DFT results

## BrClHf in C2/m
HSE06 hybrid DFT results
calculated bandgap energy: 1.1 eV